Simulation summary

When SrCuSeF in P4/nmm is calculated with MS2, the strong-absorption onset (α = 10 μm⁻¹) is 2.830 eV, the reflectance at 589 nm is 21.74 %, the refractive index at a wavelength of 589 nm is 2.738, the extinction coefficient at 589 nm is 0.143, the refractive index at a wavelength of 193 nm is 2.624 and the extinction coefficient at 193 nm is 1.897.
We ran DFT-HSE06 on barium bismuth tantalum oxide (Ba$_2$BiTaO$_6$) in C2/m (uniaxial [001] strain of +1.5%, laterally clamped) and found that its strong-absorption onset (α = 10 μm⁻¹) is 4.285 eV, its reflectance at 589 nm is 13.82 %, its refractive index at a wavelength of 589 nm is 2.184, its extinction coefficient at 589 nm is 0.000, its refractive index at a wavelength of 193 nm is 2.601 and its extinction coefficient at 193 nm is 1.127.